hafnium carbide (HfC) (Fm-3m), Ge impurity, rich limits set by the pure elements or spontaneous vacancies, ignoring other compounds by r²SCAN (remark: this method missed its lab check) => equilibrium activation energy for diffusion by the Hf vacancy mechanism, relative to its most stable site (Hf-rich limit) 15.30 eV, Hf-rich equilibrium activation enthalpy of diffusion via V_C, with its most stable site as the zero of energy 3.47 eV, C-rich equilibrium activation enthalpy of diffusion via V_Hf, with its most stable site as the zero of energy 10.96 eV, equilibrium activation energy for diffusion by the C vacancy mechanism, relative to its most stable site (C-rich limit) 4.91 eV